B3LYP-D4/C-PCM with 12 explicit outer waters gives aqueous-phase [Rh(OH)₄(H₂O)₂]− (octahedral coordination, spin singlet) a ⟨r(Rh–O_OH)⟩ of 2.038 Å, a d_avg(Rh–OH₂) of 2.122 Å, an average number of solute–outer water hydrogen bonds with the solute as donor of 6.7 and an average hydrogen-bond number ⟨N_HB⟩ (donor: outer waters, acceptor: solute) of 8.7.